{"compound": "CsRbIrCl4Br2", "space_group": "I-4m2", "system": "+2.4% biaxial strain in the (001) plane", "method": "GAM", "volume [Å³ per atom]": 32.2}